First-principles data

GeS4 (space group P21/c), no spin
functional: r2SCAN+rVV10
density: 2.52 g/cm³
cohesive energy: 3.50 eV/atom

Mg5P2Te2 (space group P-3m1)
functional: r2SCAN+rVV10
density: 3.64 g/cm³
energy above competing phases: 27 meV/atom
cohesive energy: 3.23 eV/atom

Bi2Be3P4 (space group Pna2_1)
functional: r2SCAN+rVV10
density: 5.28 g/cm³
energy above competing phases: 247 meV/atom
cohesive energy: 3.48 eV/atom

Ni4ScSi3 (space group Amm2)
functional: r2SCAN meta-GGA
density: 6.02 g/cm³
energy above competing phases: 37 meV/atom
cohesive energy: 5.26 eV/atom
states at Fermi level: 0.46 per eV per atom

CrAl2Li2O5 (space group C2/m)
functional: r2SCAN+U
density: 3.72 g/cm³

La3Au5Si2 (space group Cmcm)
functional: r2SCAN meta-GGA
density: 10.44 g/cm³
energy above competing phases: 48 meV/atom
cohesive energy: 4.65 eV/atom
states at Fermi level: 0.59 per eV per atom

ZrMnFe (space group P-4m2)
functional: r2SCAN meta-GGA
density: 7.25 g/cm³
energy above competing phases: 32 meV/atom
cohesive energy: 4.68 eV/atom
states at Fermi level: 0.59 per eV per atom

NbPtLaO6 (space group P2_1/m)
functional: r2SCAN meta-GGA
density: 7.48 g/cm³
cohesive energy: 6.12 eV/atom

Ti4YN5 (space group C2/m)
functional: r2SCAN meta-GGA
density: 5.58 g/cm³
energy above competing phases: 47 meV/atom
cohesive energy: 6.58 eV/atom
states at Fermi level: 0.33 per eV per atom

Ga2SbAs3 (space group P3m1)
functional: r2SCAN+rVV10
density: 5.72 g/cm³
energy above competing phases: 42 meV/atom
cohesive energy: 3.26 eV/atom
states at Fermi level: 0.04 per eV per atom

La2Ni17 (space group R-3m)
functional: r2SCAN meta-GGA
density: 8.73 g/cm³
energy above competing phases: 25 meV/atom
cohesive energy: 4.70 eV/atom
states at Fermi level: 1.00 per eV per atom

ScNb3Fe8 (space group R3m)
functional: r2SCAN meta-GGA
density: 7.69 g/cm³
energy above competing phases: 8 meV/atom
cohesive energy: 5.11 eV/atom
states at Fermi level: 0.79 per eV per atom

Mo2Al2O7 (space group P-1)
functional: r2SCAN meta-GGA
density: 5.40 g/cm³
energy above competing phases: 79 meV/atom
cohesive energy: 6.06 eV/atom

HfNi2O4 (space group P2/c)
functional: r2SCAN+U
density: 8.06 g/cm³
energy above competing phases: 34 meV/atom

MoNa4Se5 (space group P-1)
functional: r2SCAN meta-GGA
density: 3.92 g/cm³
energy above competing phases: 115 meV/atom
cohesive energy: 3.14 eV/atom

Be3SiB2 (space group Pn-3m)
functional: r2SCAN meta-GGA
density: 2.49 g/cm³
cohesive energy: 4.76 eV/atom
states at Fermi level: 0.055 per eV per atom

Zn3BaO4 (space group P2_1)
functional: r2SCAN meta-GGA
density: 5.95 g/cm³
energy above competing phases: 63 meV/atom
cohesive energy: 4.11 eV/atom

In2Ge2Te5 (space group Imm2)
functional: r2SCAN+rVV10
density: 5.75 g/cm³
energy above competing phases: 108 meV/atom
cohesive energy: 3.05 eV/atom

Pt4Ta3C (space group Ama2)
functional: r2SCAN meta-GGA
density: 18.54 g/cm³
energy above competing phases: 79 meV/atom
cohesive energy: 7.48 eV/atom
states at Fermi level: 0.36 per eV per atom

BiInHfSe (space group Cm)
functional: r2SCAN+rVV10
density: 9.61 g/cm³
energy above competing phases: 58 meV/atom
cohesive energy: 4.30 eV/atom
states at Fermi level: 0.25 per eV per atom

HfInZnN3 (space group P2_1)
functional: r2SCAN meta-GGA
density: 7.86 g/cm³
energy above competing phases: 56 meV/atom
cohesive energy: 4.86 eV/atom

FeIn2Al2O6N (space group P63mc)
functional: r2SCAN+U
density: 5.62 g/cm³
energy above competing phases: 71 meV/atom

Ni2Fe6O15Te2 (space group R32)
functional: r2SCAN+U+rVV10
density: 5.35 g/cm³
energy above competing phases: 33 meV/atom

Lu2RuO5 (space group C2/m)
functional: r2SCAN meta-GGA
density: 8.82 g/cm³
energy above competing phases: 19 meV/atom
cohesive energy: 6.50 eV/atom

Au2MoO4 (space group P2/c)
functional: r2SCAN meta-GGA
density: 9.30 g/cm³
cohesive energy: 4.57 eV/atom

Fe5Sc4Gd (space group P4/m)
functional: r2SCAN meta-GGA
density: 5.71 g/cm³
energy above competing phases: 215 meV/atom
cohesive energy: 4.25 eV/atom
states at Fermi level: 0.98 per eV per atom

MnNiS2 (space group P6_3/mmc)
functional: r2SCAN+rVV10
density: 4.83 g/cm³
energy above competing phases: 11 meV/atom
cohesive energy: 4.42 eV/atom

Rh2Mn2MgP4 (space group P2_1/m)
functional: r2SCAN+rVV10
density: 5.79 g/cm³
energy above competing phases: 104 meV/atom
cohesive energy: 4.48 eV/atom
states at Fermi level: 0.30 per eV per atom

Al4O5 (space group P-1)
functional: r2SCAN meta-GGA
density: 3.70 g/cm³
energy above competing phases: 80 meV/atom
cohesive energy: 6.16 eV/atom
states at Fermi level: 0.02 per eV per atom

Zn9Pd2Co2 (space group I-43m)
functional: r2SCAN meta-GGA
density: 8.39 g/cm³
energy above competing phases: 107 meV/atom
cohesive energy: 2.53 eV/atom
states at Fermi level: 0.39 per eV per atom

W2TiCoS6 (space group Pmmn)
functional: r2SCAN+rVV10
density: 6.80 g/cm³
energy above competing phases: 46 meV/atom
cohesive energy: 5.50 eV/atom
states at Fermi level: 0.18 per eV per atom

FeCoSe3 (space group C2/m)
functional: r2SCAN+rVV10
density: 6.29 g/cm³
energy above competing phases: 47 meV/atom
cohesive energy: 3.93 eV/atom
states at Fermi level: 0.26 per eV per atom